Computed values

* B$_5$MoSc$_2$ [Cmcm]: r2SCAN magnetization M 0.00 μB per atom
* B$_{12}$N$_2$O$_{15}$ [R32]: HSE06 cell volume per atom 14.2 Å3/atom